Within DFT (r2SCAN), a Ga atom (neighbours O at 1.82, 1.84, 1.85 and 1.99 Å; nearest metal Zn at 3.13 Å; 2.27 Å from the defect) at an O vacancy (charge +2; the missing O was bonded to 1 Ga and 2 Zn; nearest metals Zn at 2.2 Å, Ga at 2.3 Å, Zn at 2.5 Å, Zn at 3.1 Å and Ga at 3.7 Å) in low-density amorphous InGaZnO4 (5.53 g/cm³) (remark: not checked against measurements; a learned potential made the glass; without the cell's charged background, about 0.2 eV higher per unit of positive charge; with the core hole its sign may differ) is found to have an initial-state contribution to the Ga 1s binding energy shift from the average over Ga atoms in the defect-free film of 0.07 eV and a defect-induced initial-state shift in the Ga 1s binding energy of the same atom of 0.74 eV.